DFT results

GaAlSSe2 in Cc, neutral antisite Al on the Ga sublattice, 30 atoms per supercell by HSE06 hybrid DFT => mean outward shift of the defect site's first shell of neighbours -0.022 Å, largest shift of a host atom 0.034 Å
Sc5GeTe4 (100) in I4/m, slab thickness = 18.2 Å by DFT-LDA => density of states within about 0.2 eV of the Fermi level 0.608 states/eV per atom